GGA-PBEsol predicts that BaSrPtBr (space group P2_1/m) (remark: without LO-TO splitting) has a maximum zone-center phonon frequency (no LO-TO splitting) of 135 cm⁻¹.

HISS gives BaSe2S (space group P-42_1m) (remark: without LO-TO splitting) a maximum zone-center phonon frequency (no LO-TO splitting) of 416 cm⁻¹.